We ran DFT (r2SCAN) on the (10-11) facet of LaPt<sub>4</sub>Cu intermetallic (P-6m2, No. 187) and found that its E<sub>surf</sub> is 1.6 J/m^2. We ran a photodiode's simulation (drift-diffusion, with HSE06's gap and AMSET on r²SCAN's bands) on Zn2GeSiAs4 (I-4) (wavelength: 630, thickness: 500, diameter: 5, bias: 0, gap: HSE06, bands: semilocal) and found that its photodiode 3 dB bandwidth is 83.92 GHz, its photodiode quantum efficiency (QE) at 630 nm is 83 %, its bandwidth-efficiency product is 69.84 GHz and its J<sub>sat</sub> is 20911.5 A/cm². We ran DFT (r2SCAN) on the (0 1 0) facet of ZnBe<sub>2</sub>O<sub>3</sub> (zinc beryllium oxide) (Cmc2<sub>1</sub>, No. 36) and found that its E<sub>vac</sub> − E<sub>VBM</sub> is 6.7 eV. We ran DFT (r2SCAN) on pyrochlore AgSbO<sub>3</sub> and found that its bulk elastic modulus is 149 GPa. We ran DFT (r2SCAN) on Sr<sub>2</sub>Mg<sub>4</sub>InGa<sub>3</sub>N<sub>8</sub> (P2/m, No. 10) and found that its heat of formation is -0.8 eV atom⁻¹. We ran DFT (r2SCAN) on L10 NiPt and found that its average volume per atom is 13 Å³ per atom. We ran an optimally tuned hybrid (PBE-based, with a spin-orbit correction) on Zn<sub>7</sub>O<sub>6</sub>S (P6<sub>3</sub>, No. 173) and found that its theoretical difference between the minimum direct gap and the fundamental gap with the optimally tuned hybrid functional is 0.00 eV. We ran DFT-PBEsol on L21 Cu<sub>2</sub>HfAl(2 1 1) and found that its workfunction is 4.0 eV. We ran r²SCAN+U on Ca<sub>2</sub>FeOsO<sub>6</sub> (calcium iron osmium oxide) (P2<sub>1</sub>, No. 4) (gap: own, wavelength: 589, thickness: 50) and found that its theoretical energy of the absorption threshold above the fundamental gap is 0.09 eV, its theoretical E<sub>P</sub> at the smallest direct gap is 0.02 eV, its RI at 589 nm is 2.15 and its optical birefringence at 589 nm is 0.263. We ran r²SCAN+rVV10 on Zr<sub>2</sub>BeGeTe (P-6m2, No. 187) and found that its bulk elastic modulus is 119 GPa. When Cd2Si3Se8 (P-4) is calculated with DFT (r2SCAN), the bulk elastic modulus is 30 GPa. When Sc<sub>2</sub>(CN<sub>2</sub>)<sub>3</sub> (R-3c, No. 167) is calculated with DFT (r2SCAN), the bulk elastic modulus is 88 GPa. We ran TASK on CuCoO2 (P63/mmc) and found that its excess of the minimum direct energy gap over E<sub>g</sub> (DFT, TASK functional) is 0.37 eV. When diamond (C) is calculated with hybrid DFT (HSE06), the theoretical lowest direct bandgap is 6.99 eV. When it is measured, the smallest direct gap is 7.3 eV (diamond). When Cs<sub>2</sub>Tl<sub>2</sub>PtSn<sub>2</sub>Te<sub>9</sub> (Fmmm, No. 69) is calculated with hybrid DFT (HSE06), the theoretical E<sub>g</sub> is 0.7 eV. When HfTi<sub>5</sub>O<sub>12</sub> (hafnium titanium oxide) (Cmmm, No. 65) is calculated with r²SCAN with independent particles and HSE06's gap, at long wavelengths, the IPA birefringence Δn(0) in the static limit is 0.190 and the static refractive index in the independent-particle approximation is 2.37.